First-principles data

RuCoMn₆ [No. 65] | DFT (r2SCAN) | cell volume per atom 13.5 A^3/atom
VCu₃Ba₂S₆ [No. 15] | r2SCAN+rVV10 | cell volume per atom 21.4 A^3/atom